First-principles data

Formula, System, Method, Remark, Bader charge of Zr (ground state) [e], Range of the initial-state Zr 3d5/2 shifts over the like atoms (highest less lowest) [eV]
"hydroxylated monoclinic ZrO2(-111), with 4.5 bridging OH per nm²", "surface Zr atom (bonded to 6 O, and to N of the adsorbate; 1.5 Å below the adsorbate-free surface's top heavy atom; one of 2 alike) beside intact adsorbed Sn(NMe2)4, coverage 0.75 per nm²", r²SCAN on r²SCAN+rVV10 geometries, a bond of the surface opens, 2.65, 0.22